DFT results

Formula  Symmetry  Method  Volume-specific absorption cross-section σ_abs/V of a small sphere in H₂O (400–700 nm) [μm²/μm³]  Volume-specific absorption cross-section σ_abs/V of a small sphere in H₂O (700–1350 nm) [μm²/μm³]
Nb₂RuAu  I4/mmm  DFT-r2SCAN  11  3.7
Au₃Al  Immm  DFT-r2SCAN  19  3.3
Ca₂Ag₁₂Ga₅  R-3m  DFT-r2SCAN  20  2.5
V₂InC  R-3m  DFT-r2SCAN  12  4.9
SrAu₂GaSn  I-4m2  DFT-r2SCAN  26  4.2
SrMg₂In₂  I4/mmm  DFT-r2SCAN  18  6.3
RhCuZn₂  P4/mmm  DFT-r2SCAN  17  6.7
SrMnFeC₂  I-4m2  DFT-r2SCAN  19  5.7